Na_i in amorphous Na2Si2O5, electron chemical potential at midgap by r2SCAN (remark: not checked against measurements; a learned potential made the glass) → energetically favoured charge state 1 e
clean (110) surface of tungsten, reaction MoCl5 → MoCl4* + Cl* at a full inhibitor layer of pyrrole (bound by pyrrole → C4H4N* + ½ H2; 4.7 per nm²), at a gas pressure of 10 Pa, in a 1.48 nm² simulation cell by transition-state theory on rev-vdW-DF2//r2SCAN+rVV10 (remark: not checked against measurements; each molecule is taken to wait as the bound ion; from a constrained structure, not a true saddle; the adsorbed precursor is ionized, so this holds only at about one per cell; the top may be a constrained point on the way into the layer; with estimated vibrations) → decadic logarithm of the rate coefficient in s⁻¹ for reaction out of the adsorbed state at 400 °C -0.5
amorphous In-Ga-Zn oxide (In:Ga:Zn = 3:1:1), O atom (bonded to 1 In, 1 Ga and 1 Zn at 1.88 to 2.12 Å), defect-free, quenched sample 1 by r2SCAN with semicore states (remark: such values missed their lab check; a learned potential made the glass) → nuclear quadrupole coupling constant C_Q of ¹⁷O 5.75 MHz
CH3NH2* → CH3* + NH2* on Ru(10-15) by rev-vdW-DF2 → transition-state C–N bond length for the bond being broken 1.98 angstrom, imaginary frequency of the transition state (magnitude, rigid slab) 686 cm⁻¹, q_ads(TS), net Bader charge -0.09 e, ZPE(TS) − ZPE(reactant state) -0.14 eV
CH3C(CH3)N + O → CH3C(CH2)N + OH reaction with all species adsorbed on Ni(111) by harmonic transition-state theory on RPBE//rev-vdW-DF2 → log10 of the forward reaction rate per site in s⁻¹ at unit coverages and 200 °C 2.9, log10 of the forward reaction rate per site in s⁻¹ at unit coverages and 300 °C 4.6, log10 of the forward reaction rate per site in s⁻¹ at unit coverages and 400 °C 5.8, 300 °C reverse rate constant per site at unit coverages, log10(k/s⁻¹) 9.8
adsorbed Ti(CH3)F3 on Al-terminated Al3Ti(110) by r2SCAN+rVV10//rev-vdW-DF2 (remark: the same calculation in rev-vdW-DF2 missed its lab check) → formation energy taking Ti(s), CH4(g), HF(g) and H2(g) as the reference states -6.29 eV
initially bare (110)-oriented rutile TiO2 after a surface uptake of 1.7 × 10¹⁴ HBr/cm², 1.15 nm^2 surface supercell by r2SCAN+rVV10 (remark: sensitive to the slab's thickness) → N_broken (back bonds, per cell) 0.0
reaction IrO2Br⁺(g) → IrO2⁺(g) + Br(g) by ωB97M-V//ωB97X-D3(BJ) (remark: not checked against measurements) → dissociation energy at 0 K 3.16 eV